## amorphous SiO2 film surface with an areal OH density of 4.1/nm², reaction [C2F3O2]* + HfCl4 → Cl* + [C2F3O2]HfCl3 at a full inhibitor layer of CF3COOH (bound by CF3COOH + OH* → C2O2F3* + H2O; 3.4 per nm²), less one molecule per cell,, 1.45 nm² periodic slab, gas held at 10 Pa
transition-state theory on rev-vdW-DF2//r2SCAN+rVV10 results
remark: not checked against measurements; one patch of a glass that a learned potential made; the slab has a lower form; with estimated vibrations
base-10 logarithm of the unimolecular rate constant from the adsorbed state in s⁻¹ at 250 °C: 1.7

## Cu-Pt compound Cu3Pt (Pm-3m, #221), (111) superlattice intrinsic stacking fault, R = 1/3[-1-12]
r2SCAN results
remark: rough
expansion normal to the fault plane: -0.02 angstrom

## amorphous oxide with a metal composition of In:Ga:Zn = 2:1:1, O atom (bonded to 2 In and 1 Zn; to 3 In and 1 Zn without the defect; 3.67 Å from the defect) at interstitial H (charge -1; as a hydroxyl; nearest metals Zn at 2.5 Å, Zn at 2.6 Å, Ga at 2.7 Å, In at 2.8 Å and Ga at 3.0 Å)
r2SCAN results
remark: such values missed their lab check; a learned potential made the glass; the structure isn't a minimum in HSE06; metals trap two of the electrons, and in HSE06 such forms are almost never as stable as charge +1; includes a lasting rearrangement of the glass
¹⁷O quadrupolar coupling constant C_Q: -2.45 MHz
quadrupolar asymmetry parameter ηQ: 0.79

## HNEtMe adsorbed on bare cubic TaN(100), distorted, adsorbed as the whole molecule, 0.65 per square nanometre
r2SCAN+rVV10 results
remark: the thin slab distorts; the surface is metastable, as it has a lower form
shortest bond from adsorbate N to surface Ta: 2.35 angstrom
largest change in carbon-nitrogen bond length on adsorption: 0.032 angstrom
largest change in carbon-hydrogen bond length on adsorption: -0.014 angstrom